Sr,W-codoped polar orthorhombic Hf0.5Zr0.5O2 (Pca2₁) with 3.12% Sr and 3.12% W on the cation sites, stress-free, Hf15Zr15SrWO64 SQS supercell, one configuration
functional: PBEsol
remark: not checked against measurements
bulk modulus K (VRH): 197 GPa
G_VRH: 101 GPa

polar orthorhombic (Pca21) Hf0.5Zr0.5O2 with Eu on 12.5% of the cation sites and compensating vacancies on 3.12% of the O sites, stress-free, Hf14Zr14Eu4O62 SQS supercell, one configuration
functional: HSE06
remark: not checked against measurements
bulk modulus K (VRH): 194 GPa
G_VRH: 88 GPa

polar orthorhombic Hf0.75Zr0.25O2 with Ge substituting for 3.12% of the cations, stress-free, Hf23Zr8GeO64 SQS supercell, one configuration
functional: r2SCAN+rVV10
remark: not checked against measurements
bulk modulus K (VRH): 213 GPa
G_VRH: 112 GPa

C-doped Pca2₁ HfO2 with C substituting on 1.56% of the anion sublattice and compensating O vacancies on 1.56% of O sites, Hf32CO62 periodic cell, no epitaxial constraint, relaxed lattice
functional: LDA
remark: not checked against measurements
bulk modulus K (VRH): 240 GPa
G_VRH: 112 GPa